Relaxed structures from a DFT study of the aqueous equilibrium [Zn(C3H4N2)2(H2O)4]²⁺ ⇌ [Zn(C3H4N2)2(OH)(H2O)]⁺ + 2 H2O + H⁺; ligand, in any protonation state: imidazole

They can include metastable forms and fragments. Learned potentials proposed many of the starting structures.

A dissolved species (6 C, 11 H, 4 N, 2 O and 1 Zn atoms, charge +1, singlet), relaxed in B3LYP-D4 in a continuum of water:
24
pbc="F F F"
Zn -0.917 -0.903 -0.093
C 2.824 -0.768 1.811
C 1.953 -0.429 0.807
N 0.736 -1.041 1.049
C 0.866 -1.734 2.176
N 2.114 -1.59 2.659
H 3.861 -0.503 1.995
H 2.113 0.207 -0.06
H 0.094 -2.335 2.652
C -0.835 3.214 -0.912
C -0.536 2.115 -0.147
N -1.049 0.99 -0.767
C -1.646 1.398 -1.883
N -1.533 2.734 -1.998
H -0.616 4.27 -0.784
H 0.008 2.055 0.791
H -2.153 0.765 -2.608
O -0.39 -1.831 -1.933
O -2.39 -1.906 0.584
H -3.208 -1.677 0.121
H 0.437 -1.509 -2.328
H 2.468 -2.019 3.513
H -1.904 3.292 -2.766
H -0.293 -2.796 -1.882

A dissolved species (6 C, 13 H, 4 N, 3 O and 1 Zn atoms, charge +1, singlet), relaxed in B3LYP-D4 in a continuum of water:
27
pbc="F F F"
Zn -0.835 0.662 0.35
C -1.723 -3.443 -0.035
C -2.075 -2.129 0.146
N -0.929 -1.355 0.14
C 0.095 -2.18 -0.041
N -0.35 -3.447 -0.15
H -2.312 -4.354 -0.09
H -3.061 -1.691 0.28
H 1.144 -1.897 -0.099
C 3.015 1.664 -1.044
C 1.86 0.926 -1.077
N 1.012 1.377 -0.082
C 1.64 2.369 0.54
N 2.85 2.567 -0.017
H 3.919 1.629 -1.645
H 1.584 0.108 -1.737
H 1.255 2.948 1.377
O -0.208 0.508 2.557
O -1.356 0.83 -1.915
O -2.346 1.705 0.931
H 0.52 -0.122 2.677
H -1.425 1.749 -2.217
H -2.878 1.97 0.168
H 3.526 3.271 0.278
H -0.93 0.157 3.101
H 0.236 -4.268 -0.295
H -2.227 0.445 -2.103

A dissolved species (6 C, 9 H, 4 N, 1 O and 1 Zn atoms, charge +1, singlet), relaxed in B3LYP-D4 in a continuum of water:
21
pbc="F F F"
Zn -0.24 1.112 -0.716
C -0.796 0.198 3.308
C -0.638 -0.161 1.996
N -0.491 0.991 1.239
C -0.56 2.024 2.078
N -0.743 1.576 3.33
H -0.94 -0.39 4.21
H -0.621 -1.149 1.545
H -0.483 3.075 1.809
C 1.317 -2.558 -1.93
C 1.02 -1.628 -0.969
N 0.399 -0.549 -1.577
C 0.324 -0.822 -2.879
N 0.868 -2.026 -3.12
H 1.798 -3.531 -1.876
H 1.206 -1.655 0.101
H -0.109 -0.182 -3.645
O -0.538 2.622 -1.777
H -0.824 2.165 4.158
H 0.933 -2.468 -4.036
H -0.881 3.356 -1.248

A dissolved species (6 C, 11 H, 4 N, 2 O and 1 Zn atoms, charge +1, singlet), relaxed in B3LYP-D4 in a continuum of water:
24
pbc="F F F"
Zn 0.94 0.595 0.523
C -0.819 -2.587 2.626
C -0.029 -1.468 2.545
N -0.04 -1.01 1.24
C -0.819 -1.833 0.544
N -1.303 -2.794 1.353
H -1.074 -3.24 3.456
H 0.54 -0.967 3.324
H -1.047 -1.756 -0.517
C -0.829 1.244 -3.228
C -0.886 0.989 -1.882
N 0.404 0.931 -1.386
C 1.225 1.146 -2.409
N 0.511 1.337 -3.534
H -1.605 1.364 -3.979
H -1.752 0.843 -1.242
H 2.312 1.168 -2.367
O -0.14 2.134 1.53
O 2.791 0.896 0.871
H 3.05 0.508 1.719
H 0.419 2.718 2.07
H 0.903 1.521 -4.456
H -1.924 -3.548 1.063
H -0.827 1.807 2.134

A dissolved species (6 C, 11 H, 4 N, 2 O and 1 Zn atoms, charge +1, singlet), relaxed in B3LYP-D4 in a continuum of water:
24
pbc="F F F"
Zn 0.914 0.575 0.548
C -0.768 -2.669 2.617
C 0.037 -1.563 2.538
N -0.049 -1.041 1.259
C -0.889 -1.815 0.579
N -1.339 -2.806 1.37
H -0.983 -3.357 3.431
H 0.666 -1.111 3.301
H -1.183 -1.683 -0.46
C -0.811 1.277 -3.213
C -0.882 1.029 -1.866
N 0.403 0.929 -1.364
C 1.236 1.113 -2.385
N 0.533 1.326 -3.513
H -1.578 1.422 -3.968
H -1.756 0.914 -1.23
H 2.322 1.1 -2.337
O -0.269 2.08 1.491
O 2.76 0.878 0.924
H 3.004 0.504 1.782
H 0.086 2.98 1.396
H 0.936 1.494 -4.433
H -1.993 -3.533 1.087
H -0.398 1.956 2.446

A dissolved species (6 C, 11 H, 4 N, 2 O and 1 Zn atoms, charge +1, singlet), relaxed in B3LYP-D4 in a continuum of water:
24
pbc="F F F"
Zn 0.947 0.611 0.531
C -0.812 -2.583 2.617
C -0.034 -1.457 2.545
N -0.035 -0.999 1.239
C -0.797 -1.83 0.536
N -1.28 -2.796 1.339
H -1.07 -3.238 3.445
H 0.521 -0.95 3.33
H -1.014 -1.757 -0.528
C -0.829 1.242 -3.22
C -0.884 0.995 -1.872
N 0.407 0.944 -1.377
C 1.226 1.156 -2.402
N 0.51 1.339 -3.527
H -1.606 1.357 -3.971
H -1.75 0.85 -1.231
H 2.313 1.181 -2.361
O -0.099 2.177 1.529
O 2.795 0.899 0.901
H 3.057 0.445 1.714
H 0.387 2.541 2.288
H 0.901 1.518 -4.451
H -1.891 -3.556 1.043
H -0.964 1.912 1.883

A dissolved species with 12 outer waters (6 C, 35 H, 4 N, 14 O and 1 Zn atoms, charge +1, singlet), relaxed in B3LYP-D4 in a continuum of water:
60
pbc="F F F"
Zn -0.607 -0.376 0.781
C -3.394 -2.849 2.712
C -2.564 -1.757 2.677
N -1.919 -1.734 1.454
C -2.354 -2.789 0.768
N -3.244 -3.482 1.498
H -4.066 -3.224 3.48
H -2.386 -0.998 3.434
H -2.046 -3.063 -0.239
C -2.478 0.926 -2.743
C -2.495 0.326 -1.508
N -1.227 0.409 -0.96
C -0.466 1.043 -1.848
N -1.189 1.37 -2.932
H -3.256 1.071 -3.487
H -3.317 -0.152 -0.98
H 0.591 1.265 -1.735
O -0.701 1.174 2.104
O 1.231 -0.983 0.562
H 1.464 -1.687 1.184
H -0.132 1.931 1.81
H -0.807 1.87 -3.759
H -3.731 -4.346 1.194
H -0.405 0.922 3.024
O 0.364 4.259 -1.221
H 0.991 3.883 -1.888
H -0.516 3.993 -1.529
O 0.926 3.131 1.169
H 1.155 3.855 1.77
H 0.694 3.56 0.301
O 0.028 0.337 4.527
H 0.847 -0.213 4.405
H 0.281 1.035 5.149
O -0.796 -2.408 -2.896
H -1.474 -1.779 -2.604
H 0.054 -2.035 -2.563
O 2.116 3.184 -3.056
H 2.506 2.338 -2.694
H 2.87 3.748 -3.282
O 2.254 -1.173 4.126
H 2.079 -1.842 3.447
H 2.937 -0.574 3.726
O 3.156 0.942 -2.006
H 3.112 1.077 -1.027
H 2.644 0.114 -2.141
O 2.803 1.124 0.732
H 2.207 0.312 0.708
H 2.19 1.877 0.895
O 4.041 0.605 3.085
H 3.651 0.829 2.198
H 4.92 0.244 2.894
O 1.667 -1.464 -1.98
H 2.285 -2.205 -2.063
H 1.518 -1.35 -0.987
O -4.608 -5.843 0.725
H -4.04 -6.631 0.727
H -4.976 -5.812 -0.172
O 0.167 2.804 -4.94
H 0.497 2.263 -5.674
H 0.948 2.944 -4.349

A dissolved species with 12 outer waters (6 C, 37 H, 4 N, 15 O and 1 Zn atoms, charge +1, singlet), relaxed in B3LYP-D4 in a continuum of water:
63
pbc="F F F"
Zn -0.234 -0.478 -0.785
C -1.081 -4.431 -1.933
C -1.037 -3.413 -1.013
N -0.527 -2.285 -1.627
C -0.269 -2.617 -2.889
N -0.59 -3.905 -3.107
H -1.413 -5.463 -1.856
H -1.334 -3.411 0.032
H 0.144 -1.957 -3.649
C 3.174 1.52 -2.213
C 2.06 0.736 -2.385
N 1.459 0.544 -1.154
C 2.194 1.203 -0.263
N 3.234 1.802 -0.867
H 3.914 1.89 -2.917
H 1.654 0.301 -3.294
H 2 1.264 0.804
O 0.869 -1.555 1.055
O -1.201 0.583 -2.518
O -1.594 0.097 0.506
H 1.356 -2.355 0.807
H -1.012 1.535 -2.334
H -1.311 0.965 0.86
H 3.961 2.342 -0.359
H 0.095 -1.861 1.585
H -0.482 -4.409 -4.006
H -2.156 0.497 -2.329
O -0.61 2.719 1.174
H -1.436 3.19 1.423
H -0.52 2.908 0.217
O -1.493 -0.691 4.856
H -2.055 -1.236 5.427
H -1.571 -1.092 3.952
O 1.177 -0.684 5.41
H 1.457 -1.587 5.622
H 0.198 -0.743 5.269
O -3.063 4.032 1.569
H -3.681 3.558 2.146
H -3.345 3.805 0.651
O 4.636 0.974 2.739
H 3.702 0.638 2.792
H 5.169 0.2 2.503
O 2.059 0.168 2.934
H 1.693 -0.466 2.279
H 1.772 -0.168 3.817
O -3.518 3.31 -1.049
H -3.673 2.327 -1.071
H -4.204 3.705 -1.608
O -1.531 -1.707 2.341
H -2.185 -2.392 2.135
H -1.655 -0.972 1.64
O -0.845 3.165 -1.641
H -1.803 3.379 -1.529
H -0.467 3.891 -2.159
O 5.003 3.022 0.95
H 5.949 3.063 0.742
H 4.914 2.289 1.611
O -0.263 -5.242 -5.586
H -1.091 -5.585 -5.959
H 0.316 -6.019 -5.529
O -3.613 0.619 -1.042
H -2.893 0.38 -0.364
H -4.401 0.107 -0.811
